KRhF6 in R-3, #148 was studied in HSE06, where its magnetization M equals 0.25 μ_B/atom. Within r2SCAN, neutral V_{B} in RaB2PbO6 in R-3, #148 (30-atom cell) is found to have a total spin moment per cell of 3 μB and a highest spin moment of any atom of 0.976 μB. HfTi5C3 in C2/m, #12 was studied in r2SCAN, where its near-Fermi-level density of states (DOS, window half-width ≈ 0.4 eV) equals 0.603 states/eV per atom. CaPdGa2Ge(100) surface in I4mm, #107 (8.2 Å film) was studied in PBEsol, where its vacuum work function equals 3.96 eV. Within r2SCAN+SOC, the (100) surface of Ir3Pt in I4/mmm (3.8 Å film) is found to have a vacuum work function of 5.68 eV. Within PBEsol, La3SeO3 in R-3, #148 is found to have a ΔE_f of -3.04 eV per atom. Within r2SCAN+D3(BJ)-ATM, NbRhAl2(110) surface in P4/mmm, #123 (4.1 Å film) is found to have a near-Fermi-level density of states (DOS, window half-width ≈ 0.2 eV) of 0.423 states/eV per atom. HfZrBi(110) surface in I4mm, #107 (5.3 Å film) was studied in HISS (remark: doubtful: it includes the strain energy of another functional's geometry), where its E_surf equals 1.15 J/m². P substituting for Se (site 3 of 4) in a sheet of VPtSe4 (12.5% P) was studied in r2SCAN, where its vertical height h between the lowest and highest atoms equals 3.399 Å, its average nearest-neighbor distance at the 3-coordinate dopant site equals 2.385 Å and its relative change in area per atom equals -1.724 %. Within PET-OMat-S (machine-learned potential), Si3C(11-20) surface in P-6m2, #187 (5.1 Å film) is found to have an E_surf of 0.78 J/m². Within r2SCAN, LaNi2Ga in P6_3/mmc, #194 is found to have a ΔE_f of -0.51 eV per atom. Within GW (G0W0 from PBE), TlGaSe2(100) surface in I4/mcm, #140 (11.9 Å film) is found to have a computed energy band gap of 1.63 eV. Measurements on bulk TlGaSe2 (monoclinic, C2/c) find a band gap of 1.95 eV (indirect).